crystal  space group  system  theory  K0 [GPa]
ordered InP0.5Sb0.5  P-4m2, No. 115  -  LDA  58
GaPO4 (gallium phosphate)  I-4, No. 82  at the lattice parameters of AlPO4  PBE  24